DFT results

rhombohedral CrPtS2 in #166 / DFT-PBEsol / magnetic moment 0.15 μB per atom
TaMnIrRh in Pmmm / HSEsol (remark: doubtful: it relaxed to a cell whose proportions differ from the given one's by over 8%) / magnetic moment 0.99 μB per atom
orthorhombic MgMn2Hg2Te5 in #44, on the lattice of MgCd2Hg2Te5 / DFT-PBEsol / magnetic moment 1.00 μB per atom
trigonal MoCdInF6 in #149 / LAK / magnetic moment 0.33 μB per atom
triclinic RhO2F6 in #2, at 8 GPa / HISS / magnetic moment 0.11 μB per atom
pyrochlore Lu2V2O7, -2.4% uniaxial strain along [110] / DFT-PBEsol / magnetic moment 0.18 μB per atom [observed: unstrained Lu2V2O7 (pyrochlore, Fd-3m): saturation moment per atom 0.169 μB (4.2 K)]
tetragonal TaTiNi2Ge4 in #99, at 10 GPa / DFT-r2SCAN / magnetic moment 0.17 μB per atom
rhombohedral molybdenum tribromide in #167 / PBEsol+SOC (remark: not the ground state; doubtful: a missing or small moment may come from starting with too little spin, or none) / magnetic moment 0.09 μB per atom